| crystal | system | method | remark | result |
|---|---|---|---|---|
| adsorbed SiCl on Si/Ti-terminated Ti5Si3(0001) | - | optB88-vdW//rev-vdW-DF2 | the same calculation in rev-vdW-DF2 missed its lab check; the program warned about an electronic state | formation energy w.r.t. SiH4(g) + HCl(g) + H2(g) -1.76 eV |
| CH2N(C)CH2* on the Ni-terminated δ-Ni2Si(100) surface (axes b < a < c) | - | optB88-vdW//rev-vdW-DF2 | the same calculation in rev-vdW-DF2 missed its lab check | formation energy w.r.t. CH4(g) + NH3(g) + H2(g) 4.53 eV |
| PH2 adsorbed on Si-terminated PtSi(011) (axes b < a < c) | - | optB88-vdW//rev-vdW-DF2 | the same calculation in rev-vdW-DF2 missed its lab check | formation energy referenced to gas-phase PH3 and H2 -1.03 eV |
| F_O in amorphous In-Ga oxide (In:Ga = 2:1) | site: O, original coordination: 2 Ga (1.87, 1.89 Å) + 2 In (2.41, 2.47 Å), Fermi level: CBM, reference states: ½F2 and ½O2 | HISS | a learned potential made the glass; not checked against measurements; one site in one model | energy of formation for charge state +1 0.15 eV; energy of formation for charge state -1 0.06 eV |
| CH2NCH2 adsorbed on N/Ti-terminated TiN(100) | - | optB88-vdW//rev-vdW-DF2 | the same calculation in rev-vdW-DF2 missed its lab check | formation energy w.r.t. CH4(g) + NH3(g) + H2(g) 2.47 eV |
| CH3CH(CH3)NC(CH3)NC(CH2)CH3 on Cu(111) | - | RPBE//rev-vdW-DF2 | the same calculation in rev-vdW-DF2 missed its lab check | formation energy w.r.t. CH4(g) + NH3(g) + H2(g) 10.41 eV |
| AlFI* on Al-terminated Al3Ta(110) | - | RPBE//rev-vdW-DF2 | the same calculation in rev-vdW-DF2 missed its lab check | reaction energy to form it from solid aluminum and gaseous HF, HI and H2 -2.86 eV |
| CH3CNHCH adsorbed on Ir(111) | - | r2SCAN+rVV10//rev-vdW-DF2 | the same calculation in rev-vdW-DF2 missed its lab check | formation energy w.r.t. CH4(g) + NH3(g) + H2(g) 2.16 eV |
| Ru adatom bearing a cyclic CCHCHCHCHCH ligand on Ru(0001) | - | rev-vdW-DF2 | this method missed its lab check | formation energy w.r.t. Ru(s) + CH4(g) + H2(g) 6.07 eV |
| cyclo[C(CCH2)CCHCHCH] adsorbed on Al/Ni-terminated NiAl(110) | - | RPBE//rev-vdW-DF2 | the same calculation in rev-vdW-DF2 missed its lab check | formation energy referenced to gas-phase CH4 and H2 10.77 eV |
| atomic Al adsorbed on Al-terminated θ-CuAl2(001) precovered with 10.9 O per nm² | in-plane cell area 1.46 nm² | r2SCAN+rVV10//rev-vdW-DF2 | the same calculation in rev-vdW-DF2 missed its lab check on clean surfaces; the surface itself rearranges; the layer has a lower arrangement that the search missed; may include a further rebuilding of the surface | formation energy referenced to solid Al -0.97 eV; weakening of adsorption relative to the clean surface (positive if weaker) -1.14 eV |
| N_O in amorphous Ga-Zn oxide (Ga:Zn = 1:5) | site: O, original bonds: Zn 1.90/1.95/1.99/2.06 Å, Fermi level: CBM, reference states: ½N2 and ½O2 | hybrid DFT (HSE06) | a learned potential made the glass; not checked against measurements, and a related check on crystals missed; one site in one model | energy of formation for charge state +1 6.02 eV; energy of formation for charge state -1 3.52 eV |
| CC(O)O on Mo(110) | - | r2SCAN+rVV10//rev-vdW-DF2 | the same calculation in rev-vdW-DF2 missed its lab check | formation energy w.r.t. CH4(g) + H2O(g) + H2(g) 2.01 eV |
| Co(cyclo[C(CHCH3)CHCHCHCH]) adsorbed on Al/Co-terminated CoAl(110) | - | optB88-vdW//rev-vdW-DF2 | the same calculation in rev-vdW-DF2 missed its lab check; the program warned about an electronic state | formation energy w.r.t. Co(s) + CH4(g) + H2(g) 6.46 eV |
| adsorbed CH3CH(CH2)NC(CH2)NC(CH3)CH3 on Ni/Si-terminated NiSi(111) | - | RPBE//rev-vdW-DF2 | the same calculation in rev-vdW-DF2 missed its lab check; the surface itself rearranges | formation energy w.r.t. CH4(g) + NH3(g) + H2(g) 9.31 eV |
| SiHI2* on CoSi2(111) (Si-terminated) with 6.3 I per nm² pre-adsorbed | in-plane cell area 1.12 nm² | rev-vdW-DF2 | this method missed its lab check on clean surfaces | formation energy w.r.t. HI(g) + SiH4(g) + H2(g) -1.64 eV |
| SiCH3 adsorbed on the silicon-terminated (112) face of tetragonal MoSi2 already covered with 14.5 oxygen atoms per square nanometer | in-plane cell area 1.24 nm² | r2SCAN+rVV10//rev-vdW-DF2 | the same calculation in rev-vdW-DF2 missed its lab check on clean surfaces; the surface itself rearranges; the layer rearranges into a higher form than its reference, and a lower one may exist; the layer has a lower arrangement that the search missed; may include a further rebuilding of the surface | formation energy w.r.t. CH4(g) + SiH4(g) + H2(g) 1.05 eV; weakening of adsorption relative to the clean surface (positive if weaker) 1.24 eV |
| OCCHCO adsorbed on Co(0001) | - | RPBE//rev-vdW-DF2 | the same calculation in rev-vdW-DF2 missed its lab check | formation energy w.r.t. H2O(g) + CH4(g) + H2(g) 5.92 eV |
| an interstitial O2 molecule in amorphous InGaZnO4 (cooled at 3 K/ps) | at a site beside a void where it rests at charge 0 as a triplet O2 molecule, with O bonded to Zn at 2.25 Å, and O bonded to In at 2.52 Å, Fermi level at the conduction band minimum, against O2 gas | HSE06 (relaxed in HSE06) | a learned potential made the glass; not checked against measurements, and a related check on crystals missed; without dispersion; one site in one model | energy of formation for charge state 0 1.34 eV; energy of formation for charge state -1 0.35 eV; energy of formation for charge state -2 -0.14 eV |
| Al(Me-amd)(C2H5) on the Al/Sc-terminated Al3Sc(111) surface | Me-amd: N,N'-dimethylacetamidinate | r2SCAN+rVV10//rev-vdW-DF2 | the same calculation in rev-vdW-DF2 missed its lab check | reaction energy to form it from solid aluminum and gaseous CH4, NH3 and H2 4.16 eV |
| oxygen vacancy in amorphous mixed Ga–Zn oxide, metal ratio Ga:Zn = 1:1 | averaged over 3 sites, each O site surrounded by 2 Ga + 2 Zn, Fermi level at the conduction band minimum, referenced to ½O2 | hybrid DFT (HSE06) | a learned potential made the glass; not checked against measurements | energy of formation for charge state 0 4.00 eV |
| interstitial oxygen in amorphous indium zinc oxide (In:Zn = 2:1) | site relaxing to a peroxide at q = 0, first O: d(O–Zn) = 2.08 Å, d(O–In) = 2.18, 2.44 Å, second O: d(O–In) = 2.26, 2.27 Å, EF = E_CBM, μ_O = ½E(O2) | DFT (r2SCAN) | a learned potential made the glass; not checked against measurements, and a related check on crystals missed; a single hole may be bound too weakly; one site in one model; includes a lasting rearrangement of the glass | energy of formation for charge state -1 0.37 eV |
| Ru(cyclo[CH2CHCHCHCHCH])(CO)3 adsorbed on Ru/Si-terminated CsCl-type RuSi(110) | - | r2SCAN+rVV10//rev-vdW-DF2 | the same calculation in rev-vdW-DF2 missed its lab check | reaction energy to form it from solid ruthenium and gaseous CH4, H2O and H2 11.91 eV |
| NH2 adsorbed on Al-terminated Al3Ti(110) | - | optB88-vdW//rev-vdW-DF2 | the same calculation in rev-vdW-DF2 missed its lab check | formation energy referenced to gas-phase NH3 and H2 -1.12 eV |